1. ThAu in Cmcm, neutral Au-on-Th antisite, 24-atom cell: r2SCAN density of states within about 0.4 eV of the Fermi energy 0.898 states/eV per atom
2. In4Te3 in R-3m, Cl substituting for Te (site 2 of 2), 8.33% Cl: PBE density of states within about 0.4 eV of the Fermi energy 0.413 states/eV per atom